formula & symmetry & system & theory & remark & result \\
\hline
alpha-Al2O3 & - & As at an interstitial site (As(i)), with the pure elements as reservoirs & rev-vdW-DF2 with HSE06 band edges & a lower state may be missing; an unsure finite-size correction; not checked against measurements & formation energy with Fermi level in mid gap 10.08 eV; most stable charge with Fermi level in mid gap 3 e \\
two-atom system of uncharged B and Cl in free space & - & lowest electronic state found, spin-unrestricted & scalar-relativistic r2SCAN & - & expectation value of S² (0.3 Å apart) 2.00; expectation value of S² (0.35 Å apart) 2.00; expectation value of S² (0.4 Å apart) 2.00; expectation value of S² (0.45 Å apart) 2.00; expectation value of S² (0.5 Å apart) 2.00; expectation value of S² (0.6 Å apart) 2.01 \\
monoclinic InGaZnO4 & No. 10 & H–vacancy complex (H(i)–V(Zn)), Ga and Zn ordered in rows, charge 0, spin 1/2, about C1 symmetry, nucleus: Zn with 4 O at 1.97 to 2.00 Å, 2.0 Å from the atom with the most spin & DD-PBE0 on HSE06 geometries & this charge is never the stable one & quadrupole coupling eQVzz/h of ⁶⁷Zn 10.4 MHz; net spin on the atom (in its Voronoi cell) 0.000 electrons \\
splitting of surface-bound Ta(CH3O)(NH3) into surface-bound Ta(NH3) and CH3O on the nitrogen-terminated (10-11) face of the epsilon phase of TaN & - & - & harmonic transition-state theory on rev-vdW-DF2 & this method missed its lab check on barriers & log10 of the forward rate constant in s⁻¹ (200 °C) 0.3; log10 of the forward rate constant in s⁻¹ (300 °C) 2.2; log10 of the forward rate constant in s⁻¹ (400 °C) 3.6; log10 of the backward rate constant in s⁻¹ (300 °C, per site at unit coverages) 2.9 \\